formula; system; method; remark; binding energy (positive if bound) relative to interstitial H 4.3 Å into the amorphous Si4O5N2 (Fermi level at the VBM of Si) [eV]; binding energy (positive if bound) relative to interstitial H 4.3 Å into the amorphous Si4O5N2 (Fermi level at mid-gap of Si) [eV]
an O vacancy with added H near the interface of Si4O5N2 on Si(001); 0.3 Å into the amorphous Si4O5N2 from interface 1; DFT-r2SCAN; "one site in one model; not checked against measurements"; 1.04; 0.95